DFT results

According to r²SCAN, hexagonal MgMn6Sn6 (#191) has a net magnetization of 0.00 μB per atom.